Computed values

MS-B86bl predicts that a nitrogen substitutional on oxygen (site 6 of 8) in MgCd2ZnO4 [Cm, no. 8] (6.25% N) has a total magnetic moment per cell of 1 μ_B and a largest atomic spin magnetic moment of 0.509 μ_B.

DFT (r2SCAN) predicts that the (100) facet of LaAg2SnGe [I4mm, no. 107] (8.8 Å film) has an average DOS within approximately ±0.2 eV of the Fermi level of 0.459 states/eV per atom.